Calculated properties

Co₂Pt₂Cu₅ (space group Imm2, No. 44) / vdW-DF-C09 (remark: doubtful: it includes the strain energy of another functional's geometry) / ΔE_mix vs. I4/mmm Co₄Cu₅ and I4/mmm Pt₄Cu₅ -22.99 meV/atom
LiCl (space group F-43m), Pb substituting for Li, 1 in 27 / SCAN+rVV10 (remark: doubtful: it includes the strain energy of another functional's geometry) / ΔE_sub 5.14 eV
CaPbTeS (space group P4/mmm, No. 123) / HSE06 / theoretical band-gap energy 1.20 eV
ZrMoO₄ (space group I4₁/amd, No. 141), (110)-oriented surface, 3.5 Å film / PBEsol+SOC (remark: doubtful: it includes the strain energy of another functional's geometry) / γ_surf 1.06 J m-2
CaSc₂Pt₃ (space group P4/mmm, No. 123), (101)-oriented surface, 12.4 Å film / rev-vdW-DF2 / electron work function 3.70 eV
O1-nickel dioxide (space group P-3m1, No. 164) / GW (G0W0@HSE06) / theoretical largest Eg near the Fermi energy 2.940 eV / theoretical energy gap between occupied and unoccupied states 2.940 eV
Ga₂Al₃PAs₄ (space group Imm2, No. 44), (010)-oriented surface, 8.0 Å film / PBEsol / γ_surf 0.78 J m-2
Ti₂V₄Co₅Ir (space group Imm2, No. 44) / PET-OMat-S (machine-learned potential) / isotropic shear modulus μ (Hill approximation) 40.56 GPa / E_Hill 113.2 GPa / maximum phonon frequency at Γ (simulation cell) 289.8 cm-1 / ΔE_mix vs. Immm Ti₆Co₅Ir and Immm V₆Co₅Ir 13.47 meV/atom / ν (Hill average) 0.396 / longitudinal acoustic velocity (polycrystalline average) 5.281 km s⁻¹